Compound, Symmetry, Method, ΔHf [eV per atom]
hexagonal Ti₄GaC₂Se, P6̄m2, DFT-PBEsol, -1.00
hexagonal ordered Nb₂Ge₀.₅Si₀.₅N, P6̄m2, DFT-r2SCAN, -0.76